Calculated properties

| Compound | Space group | System | Functional | Remark | Result |
|---|---|---|---|---|---|
| LaIrPdSb2 | Cmme | P substituting for Sb (4-fold site), 1 in 12 | r2SCAN | - | substitutional energy -0.55 eV |
| ZrNbTaAu2 | Cmcm | - | HSE12 | - | calculated energy gap 0.00 eV |
| MgGe₂I₆ | C2/m | free-standing 2D crystal, 1 layer | HSE06 | - | calculated energy gap 3.01 eV |
| Ti8Al4CN3 | P-3m1 | O substituting for N (site 2 of 2), 16.7% O | r2SCAN | - | density of states within about 0.4 eV of the Fermi energy 0.430 states/eV per atom |
| MgCd₄S₅ | I-4m2 | (100) face, 6.2 Å film | HSE06 | - | EA 3.60 eV |
| α-ThSi2-type LaGe2 | I41/amd | - | LDA | - | density of states within about 0.4 eV of the Fermi energy 0.401 states/eV per atom |
| PtCu₃ | I4/mmm | (100) face, 7.4 Å film | PET-OMat-S (machine-learned potential) | - | γ_surf 1.71 J m⁻² |
| Hg₃Zn₃S₄Se₂ | Cm | - | HSE06 | - | calculated largest gap near E_F 1.263 eV; calculated energy gap between occupied and unoccupied states 1.263 eV |
| KNaLi2S2 | P4mm | neutral S vacancy (site 2 of 2), 24-atom cell, from the pure elements | WC | doubtful: it includes the strain energy of another functional's geometry | defect formation enthalpy ΔH_f 4.56 eV |
| MoAl₂ | Cmcm | (001) face, 11.0 Å film | r2SCAN+D3(BJ) | - | density of states within about 0.2 eV of the Fermi energy 0.560 states/eV per atom |
| CsRb₂YI₆ | R3 | neutral rubidium-site vacancy (site 1 of 2), 30-atom cell | TPSS | doubtful: the moment doesn't fit the electron count, so bands are partly filled on this k-mesh | net μ_spin per cell 0.509 Bohr magnetons; maximum local spin moment 0.072 Bohr magnetons |
| Sr₂Ga₃ | Fdd2 | (100) face, 15.6 Å film | r2SCAN | - | work function Φ 2.49 eV |
| Sr8SiGe3O16 | P1 | - | SevenNet-0+D3(BJ) (machine-learned potential) | - | volume 14.8 Å³ per atom |
| Ba2PbF6 | Immm | (001) surface, 19.2 Å film | LDA | doubtful: it includes the strain energy of another functional's geometry | γ_surf 0.55 J m⁻² |
| VMo₆ | R-3m | (0001) face, 18.8 Å film | r2SCAN+SOC | - | work function Φ 4.00 eV |
| MnFeGe | Pmmn | (010) face, 3.8 Å film | SevenNet-l3i5 (machine-learned potential) | - | γ_surf 1.37 J m⁻² |
| LaPdGa | P-6m2 | neutral lanthanum-site vacancy, 36-atom cell, from the pure elements | PBEsol | doubtful | defect formation enthalpy ΔH_f 3.61 eV |
| Rb₂ZrBrCl₅ | I4mm | - | B3PW91 | doubtful: it includes the strain energy of another functional's geometry | mixing enthalpy with respect to Fm-3m Rb₂ZrBr₆ and Fm-3m Rb₂ZrCl₆ 0.968 meV atom⁻¹ |
| BaSrPdAl | R3m | (11-20) face, 11.0 Å film | HSE03 | - | work function Φ 2.71 eV |
| L12 CoPt₃ | - | (111) face, 8.8 Å film | SCAN+rVV10 | - | net magnetization 0.77 μ_B/atom |
| TaPd₉Sb₂ | P4/mmm | neutral antimony-site vacancy, 24-atom cell | r2SCAN | - | average outward displacement of the defect's nearest neighbors -0.034 Å; displacement d_max of the most displaced host atom 0.127 Å |
| Li₆Be₃Si₂Ge | Imm2 | - | PBEsol | - | polycrystalline shear wave velocity 5.166 km/s; Debye temperature (elastic) 738.5 K |
| FeBi2F8 | C2/m | (100) surface, 9.3 Å film | r2SCAN+rVV10 | - | net magnetization 0.36 μ_B/atom |
| ZrO2 | Pca21 | Ca substituting for Zr, 12.5% Ca | r2SCAN | - | net μ_spin per cell 2 Bohr magnetons; maximum local spin moment 0.488 Bohr magnetons |
| Hf₂Ti₄BiSb | P-1 | - | r2SCAN | - | formation energy -0.31 eV/atom |
| Ti₆Ga₂O | Fm-3m | neutral gallium-site vacancy, 36-atom cell | r2SCAN+D3(BJ) | doubtful: the moment doesn't fit the electron count, so bands are partly filled on this k-mesh | net μ_spin per cell 3.656 Bohr magnetons; maximum local spin moment 0.175 Bohr magnetons |
| TiSiSb | - | (100) thin film, about 9 Å thick (on the ordered crystal's own axes), with V for the outermost Ti | HSE06 | - | density of states within about 0.2 eV of the Fermi energy 0.400 states/eV per atom; DOS spin polarization near E_F -16.78 %; maximum local spin moment 1.960 Bohr magnetons |
| Nb₂CSe₂ | R-3m | - | PET-OMat-S (machine-learned potential) | doubtful: it includes the strain energy of another functional's geometry | formation energy -0.77 eV/atom |
| Fe₂CoPt₃Ni₂ | Pmmm | neutral cobalt-on-platinum antisite defect (next to 4 Fe, 4 Ni and 4 Pt), 32-atom cell, from the pure elements | PBEsol | - | defect formation enthalpy ΔH_f 0.40 eV |
| Ta₂Nb₂C₃ | R-3m | (11-20) face, 7.8 Å film | r2SCAN | - | density of states within about 0.2 eV of the Fermi energy 0.508 states/eV per atom |
| WMoSSe₃ | Pmm2 | sulfur-site chlorine, 1 in 8 | mBEEF | doubtful: it includes the strain energy of another functional's geometry | substitutional energy 1.22 eV |
| LuScB₂O₆ | R-3 | neutral scandium-site vacancy, 40-atom cell | r2SCAN | - | net μ_spin per cell 3 Bohr magnetons; maximum local spin moment 0.228 Bohr magnetons |